Simulation summary

crystal; system; theory; remark; result
Re at the Mo(110)/β-Si3N4(0001) coincidence interface; solute coverage 1 atom per 1.05 nm², 15:2 coincidence cell, 19.5° rotation, Si3N4 strained 3.6% and 1.5%; r²SCAN; "not checked against measurements; an idealized interface, with no sites tried inside the Si3N4; the fracture surfaces are metastable; the parted face has a broken bond, near which the guest sits; includes a transfer of charge that parted faces wouldn't have"; free-surface segregation energy of a substitutional solute in bulk molybdenum, segregated to the Si3N4 fracture surface (negative if bound) 0.49 eV
argon at the sigma-3 (110) CSL twist boundary of body-centred cubic Mo; area per solute atom of 0.84 nm²; r²SCAN; not checked against measurements; free-surface segregation energy, ΔE_seg^FS, relative to substitutional solute in bulk Mo, for the lowest-energy site on either fracture surface (negative = segregation favored) -8.56 eV
Ru at the coincidence-site interface formed by Mo(110) and 3C-SiC(111) with Si termination; solute coverage 1 atom per 0.84 nm², 6:5 coincidence cell, 19.5° rotation, SiC strained 2.3% and 0.2%; r²SCAN; "not checked against measurements; an idealized interface, with no sites tried inside the SiC"; free-surface segregation energy of a solute from a substitutional site in bulk Mo to the Mo fracture surface (negative if bound) -0.92 eV
P at the Mo(110)/N-terminated wurtzite AlN(000-1) coincidence interface; solute coverage 1 atom per 0.84 nm², 6:5 coincidence cell, 19.5° rotation, AlN strained 1.4% and -0.6%; r²SCAN; "not checked against measurements; an idealized interface, with no sites tried inside the AlN; includes a transfer of charge that parted faces wouldn't have"; free-surface segregation energy of a substitutional solute in bulk molybdenum, segregated to the AlN fracture surface (negative if bound) -3.18 eV
germanium at the Mo(110)//bcc Ta(110) coincidence interphase boundary; 0.63 nm² of interface per solute atom, supercell with 9:8 surface cells, rotation angle 19.5°, in-plane strains in Ta of 1.1% and 1.1%; r²SCAN; "not checked against measurements; an idealized interface, with no sites tried inside the Ta; an atom of the conductor has entered the other material"; free-surface segregation energy of a solute from a substitutional site in bulk Mo to the Mo fracture surface (negative if bound) -2.32 eV